r2SCAN run on InBiLi2S4 (P2/c, No. 13) finished: static dielectric constant = 72
r2SCAN run on TaGa2LiN4 (Pc, No. 7) finished: static dielectric constant = 10
r2SCAN+U, with HSE06's ε∞ run on Sc3MoO6 (R-3) finished: static dielectric constant = 13
r2SCAN+U, with PBEsol+U's ε∞ run on Ti3Mn4Ge2O18 (C2/m, No. 12) finished: static dielectric constant = 27
r2SCAN+U run on WLi4O5 (I4, No. 79) finished: static dielectric constant = 18
r2SCANh run on TaBiO4 (C2/c, No. 15) finished: static dielectric constant = 61; vs observed: TaBiO4 (phase not stated): static permittivity 43.5 (ceramic, at microwave frequency)
r2SCAN run on AlMg2CuS4 (Pmn21, No. 31) finished: static dielectric constant = 7
r2SCAN+U, with HSE06's ε∞ run on FeBe3O4 (P-43m, No. 215) finished: static dielectric constant = 11
HSEsol run on Ga4SiTe4 (I-4, No. 82) finished: static dielectric constant = 12
r2SCAN run on GeSi2O6 (P43212) finished: static dielectric constant = 4
r2SCAN run on SiC (P6cc, No. 184) finished: static dielectric constant = 8; vs observed: SiC (phase not stated): static permittivity 10.03